Computed values

HSE06 ΔSCF on r2SCAN geometries predicts that a metal with a share of the trapped electrons at an O vacancy (charge 0) in amorphous form of InGaZnO4 (remark: not checked against measurements; a learned potential made the glass; some sites may ionize in a larger cell; some sites include a lasting rearrangement of the glass) has a Ga 2p ⟨ΔEb⟩ over 38 Ga sites (zero at the mean Ga binding energy of the film without defects) of -0.44 eV, a Ga 2p BE shift vs. the defect-free film's Ga mean (lowest of 38 Ga sites) of -1.29 eV, a Ga 2p chemical shift with respect to the average Ga 2p binding energy in the defect-free film, highest of 38 sites where that atom is gallium of 0.37 eV, a 1σ scatter in ΔEB(Ga 2p) over 38 sites where the atom is Ga of 0.36 eV, a ΔEB(Ga 2p) relative to the Ga average in the defect-free film (mean of the 30 sites coordinated to 3 O) of -0.49 eV and a ΔEB(Ga 2p) relative to the Ga average in the defect-free film (mean of the 7 sites coordinated to 4 O) of -0.25 eV.

HSE06 ΔSCF predicts that a Ga atom (bonded to 1 O at 1.90 Å and 3 N at 1.94 to 1.95 Å; 0.9 Å into the GaN from the interface at the Ga face (0001) of GaN) in a stack of Al2O3 film on the GaN(0001) substrate (remark: atoms' shifts narrowly missed their lab check; one small model of the interface; the glass has partly ordered) has a Ga 2p core-level shift with respect to the mean binding energy in the GaN interior of 0.21 eV.

r2SCAN ΔSCF predicts that a Ga atom (with a share of the trapped electrons; neighbours O at 1.81, 1.93 and 1.95 Å; nearest metal Ga at 2.42 Å; 1.34 Å from the defect) at an O vacancy (charge 0; the missing O was bonded to 3 Ga; nearest metals Ga at 1.3 Å, Ga at 1.8 Å, Ga at 1.9 Å, Ga at 3.2 Å and Ga at 3.4 Å) in amorphous Ga2O3 (remark: not checked against measurements; a learned potential made the glass; includes a lasting rearrangement of the glass) has a ΔBE(Ga 2p) relative to the Ga mean in the defect-free film of -0.43 eV.

HSE06 ΔSCF on r2SCAN geometries gives a Ga atom (with a share of the trapped electrons; neighbours O at 1.86, 1.87 and 1.99 Å; nearest metal In at 2.79 Å; 1.6 Å from the defect) at an O vacancy (charge 0; the missing O was bonded to 3 In and 1 Ga; nearest metals Ga at 1.6 Å, In at 1.9 Å, In at 2.4 Å, In at 2.5 Å and In at 3.7 Å) in indium gallium oxide (amorphous, 3 In per 1 Ga) (remark: not checked against measurements; a learned potential made the glass) a ΔBE(Ga 2p) relative to the Ga mean in the defect-free film of -0.15 eV.

r2SCAN ΔSCF gives a Ga atom (with a share of the trapped electrons; neighbours O at 1.90, 1.92 and 1.95 Å; nearest metal Ga at 2.40 Å; 1.79 Å from the defect) at an O vacancy holding one H (charge -1; as H on metal; the missing O was bonded to 3 Ga; nearest metals Ga at 1.6 Å, Ga at 1.8 Å, Ga at 2.1 Å, Ga at 3.4 Å and Ga at 3.6 Å) in amorphous multicomponent oxide with In, Ga and Zn cations in a mole ratio of 1:3:2 (remark: not checked against measurements; a learned potential made the glass; metals trap two of the electrons, and in HSE06 such forms are almost never as stable as charge +1; without the cell's charged background, about 0.2 eV higher per unit of positive charge) a ΔBE(Ga 2p) relative to the Ga mean in the defect-free film of -0.57 eV.